Simulation summary

Crystal & Symmetry & Theory & Result \\
\hline
Ca$_{4}$Mg$_{3}$Al$_{5}$ & P6$_{3}$/mmc & r2SCAN+rVV10 & density 2.18 g/cm³; energy above competing phases 23 meV/atom; cohesive energy 3.01 eV/atom; states at Fermi level 0.45 per eV per atom \\
NdCoB$_{5}$O$_{10}$ & P2$_{1}$/c & r2SCAN+U & density 4.43 g/cm³; energy above competing phases -9 meV/atom \\
ZnMn15O4F24 & Cm & r2SCAN+U & density 4.45 g/cm³; energy above competing phases 17 meV/atom \\
τ-Ni$_{23}$B$_{6}$ & - & r2SCAN & density 8.51 g/cm³; energy above competing phases 29 meV/atom; cohesive energy 5.14 eV/atom; states at Fermi level 0.74 per eV per atom \\
ZnInAsTe & Pmn2$_{1}$ & r2SCAN+rVV10 & density 5.65 g/cm³; cohesive energy 2.91 eV/atom \\
Mg$_{4}$Zr & C2/m & r2SCAN & density 2.78 g/cm³; energy above competing phases 37 meV/atom; cohesive energy 2.48 eV/atom; states at Fermi level 0.56 per eV per atom \\
CuGePS & R3m & r2SCAN+rVV10 & density 4.47 g/cm³; energy above competing phases -13 meV/atom; cohesive energy 4.00 eV/atom \\
Ag3MnF7 & Cm & r2SCAN+rVV10 & density 5.81 g/cm³; energy above competing phases 14 meV/atom; cohesive energy 3.64 eV/atom \\
ScTaRu2 & Fm-3m & r2SCAN+rVV10 & density 11.31 g/cm³; energy above competing phases -59 meV/atom; cohesive energy 7.16 eV/atom; states at Fermi level 0.10 per eV per atom \\
TbFeSi$_{2}$ & P2$_{1}$/m & r2SCAN & density 6.89 g/cm³; energy above competing phases -15 meV/atom; states at Fermi level 0.36 per eV per atom \\
Ba$_{7}$TiW$_{8}$O$_{32}$ & P1 & B3LYP & density 6.03 g/cm³; energy above competing phases 55 meV/atom \\
CuAu-ordered In$_{0.5}$Ga$_{0.5}$Sb & P$\bar{4}$m2 & r2SCAN+rVV10 & density 5.63 g/cm³; energy above competing phases 18 meV/atom; cohesive energy 2.99 eV/atom \\